First-principles data

amorphous InGaZnO4 of low density (4.75 g/cm³), In atom (with a share of the trapped electrons; neighbours O at 2.02, 2.03 and 2.12 Å; nearest metal Ga at 2.80 Å; 1.83 Å from the defect) at an O vacancy (charge 0; the missing O was bonded to 2 In and 1 Ga; nearest metals In at 1.7 Å, Ga at 1.7 Å, In at 1.8 Å, Zn at 3.4 Å and In at 3.8 Å) by HSE06 on r2SCAN geometries (remark: such values missed their lab check, which had only other elements; a learned potential made the glass) => quadrupole coupling C_Q of ¹¹⁵In -259 MHz, field-gradient asymmetry η 0.75